compound; symmetry; theory; remark; result
V4SiTe4S4; F-43m; DFT-r2SCAN; -; "V–S nearest-neighbor distance 2.31 Å; Si–Te nearest-neighbor distance 2.50 Å"
rhombohedral Ca6N2Te3; R-3c; r²SCAN+rVV10; without LO-TO splitting; maximum zone-center phonon frequency (no LO-TO splitting) 521 1/cm
monoclinic C5H8AgBrN2; C2/m; r²SCAN+rVV10; has imaginary modes; "minimum phonon frequency (negative if imaginary) -95 1/cm; upper limit of the phonon spectrum 3234 1/cm"
triclinic Mn4Al11; P-1; DFT-r2SCAN; -; "upper limit of the phonon spectrum 433 1/cm; DOS-weighted average phonon frequency ωav 260 1/cm; Debye temperature θD from the average phonon frequency 499 K; widest phononic band gap 0 1/cm; zero-point energy (ZPE) 48.4 meV atom⁻¹; constant-volume specific heat capacity at 298 K 0.630 J g⁻¹ K⁻¹"
Sr2YMoO6; P21/c; r²SCAN+U; -; "upper limit of the phonon spectrum 779 1/cm; DOS-weighted average phonon frequency ωav 299 1/cm; Debye temperature θD from the average phonon frequency 574 K; widest phononic band gap 101 1/cm; zero-point energy (ZPE) 55.6 meV atom⁻¹; constant-volume specific heat capacity at 298 K 0.448 J g⁻¹ K⁻¹"
orthorhombic MgH4C4O6; I222; DFT-r2SCAN; -; "ε∞ 2.55; ε_ionic 1.82; optical refractive index 1.60; double refraction 0.045; reflectivity below the band gap 0.053; clamped-ion polarisability 10.8 Å³ per formula unit"
rhombohedral TlIO3; R3m; DFT-r2SCAN; -; "largest linear electro-optic coefficient 4.61 pm/V; largest EO figure of merit n³r 35.8 pm/V; largest n³r divided by the dielectric constant along the field 2.91 pm/V"
rhombohedral InGaO3; R-3; DFT-r2SCAN; -; "centre of the most intense infrared absorption band 435 1/cm; IR intensity of the most intense mode 1447 km/mol; IR intensity summed over all modes 3552 km/mol; max. polar LO freq. 646 1/cm"